{"compound": "fluorite CaF2", "system": "ion: F, by: vacancy", "method": "the learned potential PET-MAD (on structures that it relaxed and DFT didn't)", "activation energy for F vacancy hopping (machine-learned force field) [eV]": 0.28, "MLIP migration energy for three-dimensional vacancy-mediated F diffusion [eV]": 0.28}
{"compound": "ZrVF6", "space_group": "Fm-3m", "system": "ion: F, by: vacancy", "method": "the learned potential PET-OMat (on structures that it relaxed and DFT didn't)", "activation energy for F vacancy hopping (machine-learned force field) [eV]": 1.00, "MLIP migration energy for three-dimensional vacancy-mediated F diffusion [eV]": 1.00}